First-principles data

| compound | symmetry | theory | result |
|---|---|---|---|
| tetragonal ErOs2Si2 | I4/mmm, tetragonal | DFT-r2SCAN | Er 5d partial density of states at the Fermi level per eV per Er atom 0.57; Os 5d partial density of states at the Fermi level per eV per Os atom 0.70; Si 3p partial density of states at the Fermi level per eV per Si atom 0.14 |
| tetragonal Mg2Ru2Sn | P4/mbm, tetragonal | DFT-r2SCAN | Ru 4d partial density of states at the Fermi level per eV per Ru atom 1.19; Sn 5s partial density of states at the Fermi level per eV per Sn atom 0.006; Sn 5p partial density of states at the Fermi level per eV per Sn atom 0.090 |